crystal & symmetry & case & theory & remark & result \\
\hline
Ag2Mo5 & I4/mmm & - & rVV10 & doubtful: it includes the strain energy of another functional's geometry & formation enthalpy 0.29 eV atom⁻¹ \\
Al4GaIn3Sb8 & Pm & - & HSE06 & - & cell parameter a 7.726 Å; lattice constant b 4.455 Å; c-axis lattice parameter 14.78 Å; calculated density 4.962 g/cm^3; average nearest-neighbor distance 2.694 Å; interaxial angle β in the conventional cell 100.1 degrees \\
6R-tantalum disulfide & - & Mn substituting for Ta (MnTa) (site 1 of 2), 1 in 8 & r2SCAN & - & density of states N(E) averaged over approximately EF ± 0.4 eV 0.455 states/eV per atom; highest spin moment of any atom 3.780 Bohr magnetons \\
MgSc3Pt2 & Pmc21 & neutral Pt vacancy (next to 4 Mg and 5 Sc), 24-atom cell, from the pure elements & r2SCAN & - & defect formation enthalpy ΔHf 3.36 eV \\
BaSr2Zr2PbO9 & P3m1 & - & MACE-MPA-0 (machine-learned potential) & - & atomic volume 15.3 Å³ per atom \\
Au2CaSr3P2 & Cm & - & r2SCAN & - & formation enthalpy -1.00 eV atom⁻¹ \\
rock-salt strontium sulfide & - & neutral Sr self-interstitial (Sr_i), 32-atom cell, S-rich & MS0 & doubtful: it includes the strain energy of another functional's geometry & defect formation enthalpy ΔHf 10.02 eV \\
GaMo2C MAX phase & - & Cu substituting for Ga (CuGa), 1 in 8 & PBEsol & - & density of states N(E) averaged over approximately EF ± 0.4 eV 0.564 states/eV per atom \\
Zn2HgCd2Se5 & R3m & - & PBEsol & - & atomic volume 25.9 Å³ per atom \\
In4P2AsSb & P3m1 & Zn substituting for In (ZnIn) (next to 3 P and 1 Sb), 1 in 16 & PBEsol & doubtful: the moment doesn't fit the electron count, so bands are partly filled on this k-mesh & total magnetic moment per cell 0.628 Bohr magnetons; highest spin moment of any atom 0.077 Bohr magnetons \\
Al2GaCo3 & P4/mmm & Hg substituting for Ga (HgGa), 1 in 4 & r2SCAN & - & cell parameter a 2.854 Å; c-axis lattice parameter 8.582 Å; average bond length at the dopant site (8 nearest neighbors) 2.565 Å; relative change in volume per atom 2.788 % \\
SnS$_{2}$ & I4$_{1}$/amd, tetragonal & Re substitutional on Sn, 1 in 8 & r2SCAN+D3(BJ) & - & substitutional energy 0.67 eV \\
NiFeHf6(1 0 0) & I4/mmm & 11.2 Å film & HSE06 & - & calculated band gap 0.00 eV \\
Y3GeTe2 & Immm & - & PBEsol & - & density of states N(E) averaged over approximately EF ± 0.2 eV 0.325 states/eV per atom; Hill shear modulus 40.27 GPa; VRH-averaged elastic modulus E 100.8 GPa; ν_VRH 0.251; speed of sound (longitudinal, polycrystalline) 4.465 km/s; vt (polycrystal) 2.573 km/s \\
Zn3Pt3PdMn & Pmmm & - & r2SCAN & - & average distance between Pt and its 12 nearest neighbours 2.739 Å \\
TlLaSeTe(11-20) & R3m & 8.9 Å film & HSE06 & - & average nearest-neighbor distance 3.012 Å; distance between the top and bottom atomic planes of the slab 7.014 Å; minimum interatomic distance 2.842 Å \\